Simulation summary

crystal  space group  system  theory  strain energy E_s [meV/atom]  avg. in-plane stress (+ = tension) [GPa]
chalcopyrite CuGaS2  I-42d  -1.2% biaxial strain in the (100) plane  DFT-PBEsol  1.807  -1.246